| crystal | method | remark | result |
|---|---|---|---|
| melt-quenched amorphous La0.5Bi0.39Hf0.11O1.55 | r2SCAN+rVV10 | a learned potential made the glass; this method failed its lab check; its conductivities tend to be low | Allen–Feldman κ at 100 K 0.348 W/m·K; Allen–Feldman κ at 150 K 0.455 W/m·K; Allen–Feldman κ at 200 K 0.529 W/m·K; Allen–Feldman κ at 250 K 0.577 W/m·K; Allen–Feldman κ at 400 K 0.648 W/m·K; Allen–Feldman κ at 500 K 0.668 W/m·K |
| a-Fe0.71B0.29 | DFT-r2SCAN | a learned potential made the glass | specific heat capacity in the harmonic approximation at 100 K 0.223 J/g·K; specific heat capacity in the harmonic approximation at 150 K 0.332 J/g·K; specific heat capacity in the harmonic approximation at 200 K 0.403 J/g·K; specific heat capacity in the harmonic approximation at 250 K 0.450 J/g·K; specific heat capacity in the harmonic approximation at room temperature 0.482 J/g·K; specific heat capacity in the harmonic approximation at 400 K 0.520 J/g·K |
| melt-quenched amorphous Si0.48Se0.52 | r2SCAN+rVV10 | a learned potential made the glass | specific heat capacity in the harmonic approximation at 500 K 0.433 J/g·K; specific heat capacity in the harmonic approximation at 600 K 0.440 J/g·K |
| amorphous Si66Ba20La8Al6 oxynitride with 17% N | DFT-r2SCAN | a learned potential made the glass | low-frequency dielectric constant 9.185 |